Simulation summary

the Hf-Ru-Bi compound Hf6RuBi2 (P-62m, hexagonal) was studied in DFT (r2SCAN), where its states at the Fermi level equals 0.60 per eV per atom. Within DFT (r2SCAN), ScPt6Sb (P4/mmm) is found to have a resistivity times mean free path along worst axis of 29.1 ×10⁻¹⁶ Ω m².